## (101) surface of α-cristobalite SiO2 with 4.9 Q³ silanols per nm², reaction O-H* + SnI4 → O-SnI3* + HI (first ligand exchange), simulation cell of area 1.63 nm²
transition-state theory on RPBE//r2SCAN+rVV10 results
remark: r2SCAN+rVV10 missed its lab check on barriers
log10 of the reaction rate per free site (s⁻¹) from the gas phase at 1 Torr and 100 °C: -24.6
log10 of the reaction rate per free site (s⁻¹) from the gas phase at 1 Torr and 200 °C: -19.7
log10 of the reaction rate per free site (s⁻¹) from the gas phase at 1 Torr and 300 °C: -16.5
log10 of the reaction rate per free site (s⁻¹) from the gas phase at 1 Torr and 400 °C: -14.2